clean RuAl(110) surface, surface Al atom (bonded to 6 Ru and 4 Al, and to Ru of the adsorbate; level with the adsorbate-free surface's top heavy atom; one of 2 alike) beside reacted Ru(EtCp)2 (split into C14H17Ru (on Al and Ru) and H (on Ru)), areal coverage of 1.00 per square nanometer | RPBE ΔSCF on r2SCAN+rVV10 geometries (remark: its lab check passed, but had no case like this; its calibration, in a metal, may not carry over; other products may be lower) | Al 2p3/2 binding energy (referenced to the Fermi level, calibrated to one measured line) 72.14 eV